Calculated properties

DFT (r2SCAN) run on Ba1 Cl1 O6 Rh1 in #149 finished: unit-cell parameter c = 5.754 Å